Computed values

Within HSE06, C on O's site with added H near the interface of amorphous SiO2 on amorphous InGaZnO4 (1.7 Å into the amorphous InGaZnO4 from interface 1) (remark: one site in one model; includes a wider rearrangement of the stack; an unsure charge correction; the passivant doesn't stay bonded at the defect; not checked against measurements) is found to have a binding energy (positive if bound) relative to a free H atom (charge +4 before and after) of 0.94 eV.
Within r2SCAN, an O vacancy with added H near the interface of SiO2 on the polar faces of 4H-SiC (5.0 Å into the amorphous SiO2 from interface 1, the Si face, (0001), of 4H-SiC against SiO2) (remark: one site in one model; the passivant doesn't stay bonded at the defect; its depth differs with its charge; not checked against measurements) is found to have a binding energy (positive if bound) relative to a free H atom (charge +2 before and after) of 1.80 eV.